Simulation summary

| formula | symmetry | case | functional | heat of formation [eV atom⁻¹] |
|---|---|---|---|---|
| ScSr2O3Cl | P4/nmm | - | r²SCAN+rVV10 | -3.4 |
| Rh5GaSn2 | I4/mcm | no spin | r²SCAN | -0.3 |